C8H6CdCl2N4 (space group Cmcm) was studied in r²SCAN+rVV10, where its number of electrons in occupied 1s states per H atom equals 0.7, its H 1s-band center vs. VBM (occupied states) equals -6.07 eV, its number of electrons in occupied 3p states per Cl atom equals 5.7 and its Cl 3p-band center vs. VBM (occupied states) equals -1.26 eV. Li3Pt2Ge2 (space group R-3m) was studied in DFT-r2SCAN, where its number of electrons in occupied 5d states per Pt atom equals 9.1, its occupied Pt 5d band centre relative to E_F equals -3.65 eV, its number of electrons in occupied 4s states per Ge atom equals 1.5, its occupied Ge 4s band centre relative to E_F equals -8.94 eV, its number of electrons in occupied 4p states per Ge atom equals 3.1 and its occupied Ge 4p band centre relative to E_F equals -3.55 eV. Within DFT-r2SCAN, LaSc2In2 (space group P4/mbm) is found to have a number of electrons in occupied 5s states per In atom of 1.2, an occupied In 5s band centre relative to E_F of -5.87 eV, a number of electrons in occupied 5p states per In atom of 2.5 and an occupied In 5p band centre relative to E_F of -2.06 eV. AgAu5Al (space group P4/mmm) was studied in DFT-r2SCAN, where its number of electrons in occupied 4d states per Ag atom equals 9.9, its occupied Ag 4d band centre relative to E_F equals -4.47 eV, its number of electrons in occupied 5d states per Au atom equals 9.7, its occupied Au 5d band centre relative to E_F equals -4.64 eV, its number of electrons in occupied 3p states per Al atom equals 2.5 and its occupied Al 3p band centre relative to E_F equals -4.32 eV. Pd4Cu3Ag (space group P4/mmm) was studied in DFT-r2SCAN, where its number of electrons in occupied 4d states per Pd atom equals 9.5, its occupied Pd 4d band centre relative to E_F equals -2.17 eV, its number of electrons in occupied 3d states per Cu atom equals 9.8, its occupied Cu 3d band centre relative to E_F equals -1.86 eV, its number of electrons in occupied 4d states per Ag atom equals 9.8 and its occupied Ag 4d band centre relative to E_F equals -4.20 eV. Within r²SCAN+rVV10, Ca3Ce2ThAs6 (space group C2/m) is found to have a number of electrons in occupied 4s states per As atom of 1.6, an As 4s-band center vs. VBM (occupied states) of -9.37 eV, a number of electrons in occupied 4p states per As atom of 4.1 and an As 4p-band center vs. VBM (occupied states) of -1.32 eV. Within DFT-r2SCAN, RuIrGa2 (space group P4/mmm) is found to have a number of electrons in occupied 4p states per Ga atom of 2.1 and an occupied Ga 4p band centre relative to E_F of -4.57 eV. ScNiIr2B (space group P4/mmm) was studied in DFT-r2SCAN, where its number of electrons in occupied 3d states per Sc atom equals 1.7, its occupied Sc 3d band centre relative to E_F equals -3.13 eV, its number of electrons in occupied 3d states per Ni atom equals 8.8, its occupied Ni 3d band centre relative to E_F equals -2.13 eV, its number of electrons in occupied 5d states per Ir atom equals 8.0 and its occupied Ir 5d band centre relative to E_F equals -3.48 eV. VMn2Ru3 (space group P4/mmm) was studied in DFT-r2SCAN, where its number of electrons in occupied 3d states per V atom equals 3.8, its occupied V 3d band centre relative to E_F equals -2.75 eV, its number of electrons in occupied 3d states per Mn atom equals 5.5, its occupied Mn 3d band centre relative to E_F equals -2.76 eV, its number of electrons in occupied 4d states per Ru atom equals 7.4 and its occupied Ru 4d band centre relative to E_F equals -2.83 eV. Np4PuS10 (space group I4/m) was studied in DFT-r2SCAN, where its number of electrons in occupied 6d states per Np atom equals 2.2, its number of electrons in occupied 5f states per Np atom equals 4.0, its Np 5f-band center vs. VBM (occupied states) equals -0.84 eV, its number of electrons in occupied 6d states per Pu atom equals 2.2, its number of electrons in occupied 5f states per Pu atom equals 5.1 and its Pu 5f-band center vs. VBM (occupied states) equals -1.40 eV. Within DFT-r2SCAN, shandite-type Rh3In2S2 is found to have a number of electrons in occupied 3p states per S atom of 4.3 and an occupied S 3p band centre relative to E_F of -4.27 eV. LaInTeO6 (space group P-31c) was studied in DFT-r2SCAN, where its number of electrons in occupied 5d states per La atom equals 1.0, its La 5d-band center vs. VBM (occupied states) equals -2.55 eV, its number of electrons in occupied 4f states per La atom equals 0.2, its La 4f-band center vs. VBM (occupied states) equals -1.46 eV, its number of electrons in occupied 5s states per In atom equals 0.5 and its In 5s-band center vs. VBM (occupied states) equals -4.58 eV. Within DFT-r2SCAN, SrCuSn3 (space group I4mm) is found to have a number of electrons in occupied 3d states per Cu atom of 9.7, an occupied Cu 3d band centre relative to E_F of -3.67 eV, a number of electrons in occupied 5s states per Sn atom of 1.6, an occupied Sn 5s band centre relative to E_F of -7.38 eV, a number of electrons in occupied 5p states per Sn atom of 2.9 and an occupied Sn 5p band centre relative to E_F of -3.16 eV. Within r²SCAN+rVV10, Fr3Ca2I2Br5 (space group I4/mmm) is found to have a number of electrons in occupied 5p states per I atom of 5.7, an I 5p-band center vs. VBM (occupied states) of -0.37 eV, a number of electrons in occupied 4p states per Br atom of 5.8 and a Br 4p-band center vs. VBM (occupied states) of -1.48 eV. Rb3Ag2ZnF9 (space group P-3m1) was studied in DFT-r2SCAN, where its number of electrons in occupied 4p states per Rb atom equals 6.0, its Rb 4p-band center vs. VBM (occupied states) equals -8.96 eV, its number of electrons in occupied 4d states per Ag atom equals 9.4, its Ag 4d-band center vs. VBM (occupied states) equals -2.81 eV, its number of electrons in occupied 3d states per Zn atom equals 9.9 and its Zn 3d-band center vs. VBM (occupied states) equals -4.30 eV. Within DFT-r2SCAN, Sc2Pd3In2 (space group R-3m) is found to have a number of electrons in occupied 3d states per Sc atom of 1.7, an occupied Sc 3d band centre relative to E_F of -2.61 eV, a number of electrons in occupied 4d states per Pd atom of 9.3, an occupied Pd 4d band centre relative to E_F of -3.78 eV, a number of electrons in occupied 5s states per In atom of 1.1 and an occupied In 5s band centre relative to E_F of -6.26 eV.